First-principles data

Q: What does scalar-relativistic ωB97M-V give for the Nb–Cs pair (neutral atoms, isolated) (lowest state found, referenced to the free atoms) (remark: not checked against measurements)?
A: The potential energy of interaction with the atoms 0.8 Å apart is 647.2 eV, the potential energy of interaction with the atoms 0.9 Å apart is 417.1 eV, the potential energy of interaction with the atoms 1 Å apart is 277.8 eV, the potential energy of interaction with the atoms 1.1 Å apart is 187.9 eV, the potential energy of interaction with the atoms 1.2 Å apart is 127.9 eV and the potential energy of interaction with the atoms 1.3 Å apart is 88.13 eV.

Task: estimate the transition-state theory on r2SCAN+rVV10 result for the reaction [C6H4N3]* + HfCp(NMe2)3 → NMe2* + [C6H4N3]Hf(C5H5)(NMe2)2* (HfCp(NMe2)3 = (cyclopentadienyl)tris(dimethylamido)hafnium) at a full inhibitor layer of benzotriazole (bound by benzotriazole → C6H4N3* + ½ H2; 4.7 per nm²) on bare Cu(111) (1.48 nm² cell, gas at 10 Pa) (remark: not checked against measurements; a structure isn't fully relaxed; a surface atom is drawn up, over an unknown barrier; from a constrained structure, not a true saddle; with estimated vibrations).
Answer: log10 of the prefactor of the reaction from the adsorbed state in s⁻¹ at 250 °C 9.8 and log10 of the rate constant from the adsorbed state in s⁻¹ at 250 °C -55.1

Q: What does HSE give for Te_O in monoclinic zirconia (on O bonded to 3 Zr at 2.09 Å on average, magnetization 0 μB per cell at charge +8 and 1 μB per cell at charge +7) (remark: it has rearranged away from the named sites; one charge is never the lowest (negative U); an unsure charge correction; such energies were too low in their lab check)?
A: The vertical transition energy for radiative electron capture, initial charge state +8 is 1.32 eV.

Q: What does r2SCAN+rVV10 give for BuSH adsorbed on α-cristobalite SiO2(101) with 2.4 OSiMe3 and 2.4 OH per nm² (molecular adsorption, coverage 0.61 nm⁻²) (remark: not checked against measurements; distant slab atoms move, so it may depend on the cell's size; one of several forms of this termination)?
A: The adsorption energy, defined as E(adsorbate/surface) − E(surface) − E(free adsorbate) is -0.59 eV.

Q: What does HSE give for the tetragonal polymorph of ZrO2 (P42/nmc) with 9.38% of its cation sites taken by Y and 9.38% by V (unstressed, disorder represented by a single Zr26Y3V3O64 quasirandom cell) (remark: not checked against measurements)?
A: The average high-frequency dielectric constant ε∞ is 4.72.

Q: What does RPBE ΔSCF on r2SCAN+rVV10 geometries give for a surface Mo atom (bonded to 10 Mo, and to C and Si of the adsorbate; 0.1 Å above the adsorbate-free surface's top heavy atom) beside reacted SiMe3(NMe2) (split into C4H12NSi (on Mo) and CH3 (on Mo)) on clean Mo(110) surface (surface concentration Γ = 0.89 nm⁻²) (remark: its lab check passed, but had no case like this; other products may be lower)?
A: The Mo 3d5/2 core-level binding energy relative to EF (calibrated against one experimental peak) is 227.78 eV and the Mo 3d5/2 CLS relative to the substrate component is -0.12 eV.

Q: What does transition-state theory on optB88-vdW//r2SCAN+rVV10 (no better than guessing on published processes) give for the initial uptake of Mo(C6H6)2 after the inhibitor acetic acid (100 Pa; a layer with a one-molecule gap in each cell wherever it stays) on Mo(110) (bare) against a-Si3N4 terminated by NH2 at 4.3 per nm² and NH at 4.3 per nm² (precursor pressure at the surface 10 Pa) (remark: r2SCAN+rVV10 missed its lab check on sticking probabilities; first steps on ideal surfaces, not a film's selectivity; one patch of a glass that a learned potential made; the slab has a lower form; this approach missed its lab check on selectivity; uptake on Si3N4 is rough)?
A: The log10 of the uptake selectivity for Mo(110) over Si3N4 (ratio of rates) at 150 °C is 1.8.

Q: What does transition-state theory on ωB97M-V//r2SCAN+rVV10 give for the reaction HfCl4 → HfCl3* + Cl* at a full inhibitor layer of bis(dimethylamino)dimethylsilane (bound by SiMe2(NMe2)2 + H* → SiC4H12N* + C2H7N; 1.7 per nm²) on OH-terminated amorphous HfO2 (6.7 OH nm⁻²) (10 Pa gas pressure, 1.19 nm² cell) (remark: not checked against measurements; includes a rearrangement of the surface; one patch of a glass that a learned potential made; with estimated vibrations)?
A: The log10 of the rate constant from the adsorbed state in s⁻¹ at 250 °C is 1.3.